| formula | space group | case | method | remark | result |
|---|---|---|---|---|---|
| CaCu5-type LaNi5 | P6/mmm | neutral La vacancy, 36-atom cell | PW91 | doubtful | total magnetization of the cell 9.369 μB |
| AsIn | - | neutral missing arsenic atom, supercell size: 32 atoms | HSE03 | doubtful | total magnetization of the cell 1 μB |
| KMgScN2 | P-4m2 | neutral Mg vacancy, 40-atom cell | DFT-PBE | - | total magnetization of the cell 2 μB; maximum spin magnetic moment on a single atom 0.304 μB |
| Al3As5Ga2 | Cm | substitutional lead on the gallium site (site 2 of 2), 1 out of 6 | DFT-r2SCAN | doubtful | total magnetization of the cell 0.249 μB; maximum spin magnetic moment on a single atom 0.026 μB |
| β-Ge3N4 | P6_3/m | neutral missing nitrogen atom (site 1 of 2), supercell size: 28 atoms | DFT-PBE | doubtful | total magnetization of the cell 0.455 μB; maximum spin magnetic moment on a single atom 0.035 μB |
| B4S7Sr | Pmn2_1 | substitutional arsenic on the sulfur site (site 4 of 4), dopant: As, 7.14% | r2SCAN+D3(BJ) | - | total magnetization of the cell 1 μB; maximum spin magnetic moment on a single atom 0.380 μB |
| Cd2Se3TeZn2 | Pmm2 | substitutional antimony on the selenium site (site 2 of 2), 1 out of 12 | optB88-vdW | doubtful | total magnetization of the cell 0.108 μB; maximum spin magnetic moment on a single atom 0.017 μB |
| GaInSSe | R3m | neutral missing indium atom, supercell size: 28 atoms | DFT (LDA) | doubtful: the moment doesn't fit the electron count, so bands are partly filled on this k-mesh | total magnetization of the cell 0.541 μB; maximum spin magnetic moment on a single atom 0.086 μB |